DFT results

r²SCAN+U run on Fe7CoSr7BaO24 [#160] finished: partial DOS of Ba 5d states at E_F per eV and Ba atom = 0.002, partial DOS of Sr 4d states at E_F per eV and Sr atom = 0.002, partial DOS of Co 3d states at E_F per eV and Co atom = 0.10, partial DOS of Fe 3d states at E_F per eV and Fe atom = 0.11, partial DOS of O 2p states at E_F per eV and O atom = 0.16
r2SCAN meta-GGA run on NbNi7Pt4 [P-1] finished: partial DOS of Nb 4d states at E_F per eV and Nb atom = 0.55, partial DOS of Ni 3d states at E_F per eV and Ni atom = 0.97, partial DOS of Pt 5d states at E_F per eV and Pt atom = 0.47